We ran PET-OMat-S (machine-learned potential) on the neutral V_Sc defect (next to 2 S and 2 Zn) in scandium zinc sulfide (Sc4ZnS2) (Cmcm, #63) (28-atom simulation cell, with respect to the elemental phases) and found that its defect formation energy is 2.27 eV. When a nanosheet of iridium nickel selenide (IrNiSe4) (C2/m, #12) (2L) is calculated with rVV10, the density of states within about 0.2 eV of the Fermi level is 0.656 states/eV per atom. When a nanosheet of PtTa2S4Se2 (C2/m, #12) (2L) is calculated with r2SCAN+D3(BJ), the work function is 5.26 eV. We ran DFT (PBEsol) on the neutral V_Ga defect (site 3 of 3) in gallium aluminum phosphide (Ga3Al5P8) (R3m, #160) (48-atom simulation cell) (remark: doubtful: the moment doesn't fit the electron count, so bands are partly filled on this k-mesh) and found that its net spin moment of the cell is 0.750 μB and its largest spin moment on one atom is 0.223 μB.